First-principles data

formula & space group & case & method & remark & result \\
\hline
a vacancy of Mo in free-standing monolayer MoS2 (2H) under 2% biaxial tension & - & - & r2SCAN+rVV10 & not checked against measurements & formation energy when neutral (from bcc Mo) 7.11 eV; formation energy when neutral (Mo-rich) 7.11 eV; formation energy when neutral (S-rich) 4.38 eV \\
amorphous Si$_{3}$N$_{4}$ surface with 4.3 NH$_{2}$ nm⁻² and 4.3 NH nm⁻² & - & MoCl5 adsorbed on a full inhibitor layer of trichloro(propyl)silane (bound by Si(nPr)Cl3 + H* → SiC3H7Cl2* + HCl; 2.6 per nm²), less one molecule per cell,, supercell area 1.16 nm², p$_{gas}$ = 10 Pa & transition-state theory on optB88-vdW//r2SCAN+rVV10 & not checked against measurements; one patch of a glass that a learned potential made; the slab has a lower form; with estimated vibrations & log10 of the equilibrium fractional coverage by the intact molecule, ignoring reactions (400 °C) -9.2 \\
non-crystalline In-Ga oxide of metal composition In:Ga = 1:5 & - & O atom (bonded to 3 Ga at 1.86 to 1.97 Å), quenched sample no. 1, free of defects & r²SCAN & such values missed their lab check; a learned potential made the glass & quadrupole coupling C_Q of ¹⁷O 6.73 MHz; field-gradient asymmetry η 0.47 \\
amorphous phase of In-Ga-Zn-O with 2:1:1 cation stoichiometry & - & O atom (bonded to 3 In; 3.48 Å from the defect) at interstitial H (charge -1; as a hydroxyl; nearest metals Zn at 2.5 Å, Zn at 2.6 Å, In at 2.6 Å, In at 2.8 Å and Ga at 2.8 Å) & HSE06 on r2SCAN geometries & such values missed their lab check; a learned potential made the glass; metals trap two of the electrons, and in HSE06 such forms are almost never as stable as charge +1; includes a lasting rearrangement of the glass & quadrupole coupling C_Q of ¹⁷O 5.15 MHz \\
cleavage of the Sn–O bond by aqueous H$_{2}$PO$_{4}$⁻ in the Sn(OH)$_{3}$-OSn(OH)$_{3}$ cluster model of SnO$_{2}$ & - & extra explicit waters: 3, etchant: 1 M, path: new group binds to the metal first & B3LYP-D4/C-PCM & this method missed its lab check; the metal has fewer neighbors than in many solids, so may react far more easily than its film; the metal may hold too few waters; ωB97M-V's barriers on metals are below measured ones; forms with a further bridge, which can be much lower, were left out & Gibbs energy rise at 25 °C (between the two points that set ωB97M-V's barrier) 43.0 kJ/mol \\
amorphous In-Ga-Zn oxide (In:Ga:Zn = 4:2:3) & - & O atom (bonded to 1 In, 1 Ga and 1 Zn; 2.95 Å from the defect) at an O vacancy holding two H (charge +2; as one H on metal and a hydroxyl; the missing O was bonded to 3 In and 1 Zn; nearest metals In at 2.0 Å, Zn at 2.1 Å, In at 2.3 Å, In at 2.7 Å and Ga at 3.1 Å) & HSE06 on r2SCAN geometries & such values missed their lab check; a learned potential made the glass & quadrupole coupling C_Q of ¹⁷O 5.55 MHz \\
the gas-phase ion-pair formation e⁻ + LuOF → LuO⁺ + F⁻ + e⁻ & - & - & B2GP-PLYP-D3(BJ)//ωB97X-D3(BJ) & not checked against measurements & thermochemical threshold energy at 0 K 9.10 eV \\
vacancy-compensated Ca-doped Pca2₁ Hf$_{0.5}$Zr$_{0.5}$O$_{2}$, Ca on 3.12% of cation sites and vacancies on 1.56% of O sites & - & (001) film, +3% biaxial strain, Zr$_{16}$Hf$_{15}$CaO$_{63}$ SQS cell, homogeneous polarization switching with polar and spacer layers interchanged & r2SCAN+rVV10 & not checked against measurements & energy of the reversed state relative to the start, with the dopants left in place 4.9 meV per formula unit; spontaneous polarization (half the charge switched along c) 37.4 μC/cm² \\
gaseous MnS2 & - & name: manganese disulfide & ωB97X-D3(BJ) & - & zero-point energy 0.055 eV \\
wurtzite GaN & P63mc & Ru on Ga's site, in its lowest form at each charge & DD-r2SCAN & not checked against measurements & relaxation volume (charge 0) 3.6 Å³; slope of the formation energy with tensile biaxial strain in the (001) plane (charge 0) -130 meV/%; slope of the formation energy with tensile strain under uniaxial stress along [100] (charge 0, minimum over orientations) -84 meV/%; slope of the formation energy with tensile strain under uniaxial stress along [100] (charge 0, maximum over orientations) -23 meV/% \\
Ce-doped Pbcn Hf$_{0.5}$Zr$_{0.5}$O$_{2}$ (6.25 cat.% Ce) & - & stress-free, Hf$_{15}$Zr$_{15}$Ce$_{2}$O$_{64}$ SQS supercell, one configuration & r2SCAN+rVV10 & - & effective coordination number of Ce 5.8; mean bond length of Ce 2.235 Å; effective coordination number of Hf 5.8; mean bond length of Hf 2.084 Å; effective coordination number of Zr 5.8; mean bond length of Zr 2.095 Å \\
α-cristobalite SiO$_{2}$(101) terminated by 4.9 non-geminal single silanol groups per nm² & - & reaction O-Hf(C5H5)(NMe2)2* + NH3 → O-Hf(NH2)(NMe2)2* + CpH (co-reactant's ligand exchange; following O-H* + HfCp(NMe2)3 → O-Hf(C5H5)(NMe2)2* + HNMe2; the grafted Hf is bonded to one O of the surface), 1.63 nm² surface cell & transition-state theory on r2SCAN+rVV10 & this method missed its lab check on barriers; a barrierless path may exist; a higher saddle may lie on the way; the products lie above the transition state & log10 of the rate of crossing the barrier in s⁻¹ (from the gas at 1 Torr, per free site, 100 °C) -7.3; log10 of the rate of crossing the barrier in s⁻¹ (from the gas at 1 Torr, per free site, 200 °C) -5.1; log10 of the rate of crossing the barrier in s⁻¹ (from the gas at 1 Torr, per free site, 300 °C) -3.7; log10 of the rate of crossing the barrier in s⁻¹ (from the gas at 1 Torr, per free site, 400 °C) -2.7; log10 of the rate constant of crossing the barrier in s⁻¹ (from the adsorbed state, 100 °C) -5.8; log10 of the rate constant of crossing the barrier in s⁻¹ (from the adsorbed state, 200 °C) -1.9 \\
tetragonal ZrO$_{2}$:Ti (P42/nmc, Ti at 6.25% of cations) & - & in-plane cell vectors of the polar phase's (111) plane scaled by +2% biaxial strain, own orientation of lowest energy, one special quasi-random Zr$_{30}$Ti$_{2}$O$_{64}$ cell & LDA & not checked against measurements & shortest edge of the pseudocubic cell 5.037 Å; middle edge of the pseudocubic cell 5.057 Å; longest edge of the pseudocubic cell 5.172 Å \\
Co substituting for Mo at the (112)[1-10] symmetric tilt grain boundary in C11b MoSi2 & - & 4.89 solute atoms per nm² & LAK + Landauer transport & the same calculation in r2SCAN missed its lab check on pure metals' clean boundaries; the functionals differ widely on the added resistance; may not be converged; sensitive to the cell, as the crystal has few channels & specific resistance added to the clean boundary's 2.8 fΩ m²; specific resistance 19.2 fΩ m²; mean electron reflection probability 69.1 %; Landauer conductance per area 0.03597 ×10¹⁵ S/m² \\
dissociation of InBr$_{3}$(C$_{2}$H$_{4}$) into InBr$_{2}$(C$_{2}$H$_{4}$) and Br in the gas phase & - & - & PBE0-D3(BJ)//ωB97X-D3(BJ) & not checked against measurements & bond dissociation energy at 0 K 3.26 eV \\
free pair of neutral selenium and iridium atoms & - & head-on approach along the lowest potential curve found, at the stated c.m. energy & scalar-relativistic PBE0 & not checked against measurements & distance of closest approach (at 300 eV) 0.921 Å; distance of closest approach (at 1000 eV) 0.682 Å; distance of closest approach (at 3000 eV) 0.505 Å \\
SiMe3(NHSiMe3) adsorbed on AlN(0001), with NH2 on three in four of the top Al atoms and NH3 on the rest & - & coverage 1.00 × 10¹⁴ cm⁻², molecular state & ωB97M-V//r2SCAN+rVV10 & not checked against measurements; the slab has an unscreened polarization field & adsorption energy (negative if bound) -0.67 eV \\
amorphous In-Ga-Zn oxide (In:Ga:Zn = 1:1:2) & - & O atom (bonded to 2 In, 1 Ga and 1 Zn at 1.85 to 2.44 Å), defect-free, quenched sample 1 & r2SCAN with semicore states & such values missed their lab check; a learned potential made the glass & quadrupole coupling C_Q of ¹⁷O -2.30 MHz \\
monoclinic HfO2 & P21/c & interstitial H next to interstitial N, net spin 0 μB at charge +2 and 1 μB at charge +1, in a metastable form at charge +2 & HSE06 + one-dimensional multiphonon theory & one charge is never the lowest (negative U); one vibration describes it poorly; from an extrapolated curve; other routes probably dominate; such values missed their lab check badly, and real capture can be far faster & direct multiphonon capture cross-section at 300 K (electron capture at charge +2) 5e-16 cm²; direct multiphonon capture cross-section at 150 K (electron capture at charge +2) 5.4e-16 cm²; direct multiphonon capture cross-section at 450 K (electron capture at charge +2) 5.4e-16 cm²; direct multiphonon capture coefficient at 300 K (electron capture at charge +2) 4.7e-09 cm³/s; activation energy of the capture cross-section near 300 K (electron capture at charge +2) 0.01 eV \\
the reaction MoO2I* → MoOI* + O* on Mo(110) & - & - & RPBE//rev-vdW-DF2 & a bond is so stretched that an adsorbate may be little more than its pieces; the saddle has no imaginary mode on a rigid slab; an earlier saddle may be higher & activation barrier from the adsorbed reactant 0.19 eV \\
Si0.5Ge0.5(100)-(2×1), with one H on each dimer atom, after adsorbing 19.6 O per nm² & - & removal of one surface atom as GeH(g), 1.23 nm² cell & r2SCAN+rVV10 & not checked against measurements; a rebuilt layer, which a real surface needn't reach; an upper bound; one random arrangement of the alloy & removal energy (at the easiest site found, with any ligands taken from the surface) 2.48 eV \\
gas-phase dissociative electron attachment e⁻ + GeMe(OH)3 → Ge(OH)3⁻ + CH3 & - & - & CCSD(T)//ωB97X-D3(BJ) & not checked against measurements & thermochemical threshold energy at 0 K 1.04 eV \\
gaseous B(CF3)2 & - & name: bis(trifluoromethyl)boron & ωB97M-V//ωB97X-D3(BJ) & not checked against measurements; a ground state's spin is unsure & adiabatic electron affinity 2.11 eV; anion vertical detachment energy 2.46 eV \\
cubic aluminum phosphide & - & Mg$_{\mathrm{Al}}$ defect, q = -1 & r²SCAN & - & displacement of Mg from the lattice site 0.00 Å \\